Computed values

fcc argon, under 8 GPa by HSE06+D3 -> a-axis lattice constant 4.559 angstrom, crystal density 2.800 g/cc, mean NN distance 3.224 angstrom, shortest bond length from Ar to its first coordination sphere 3.224 angstrom, longest Ar–X distance (X = first-shell neighbor) 3.224 angstrom, ΔV/V -44.45 % [observed: Ar (fcc, Fm-3m) at ambient pressure: a = 5.311 Å, density 1.771 g/cm³ (0 K)]